DFT results

When trigonal Mg2S3SeZn2 (space group P3m1) is calculated with GLLB-SC, the calculated E_g is 3.2 eV.